Computed values

formula  space group  case  theory  remark  C_Q(⁹¹Zr) [MHz]  N↑ − N↓ in the atom's Voronoi cell [electrons]
monoclinic zirconium dioxide  No. 14  (Ge_Zr + Ga_Zr) complex, charge 0, spin 1/2, about C1 symmetry, nucleus: Zr with 7 O at 2.07 to 2.24 Å, 3.89 Å from the atom with the most spin  DD-PBE0 on HSE06 geometries  a lower, rearranged state exists  -31.1  0.000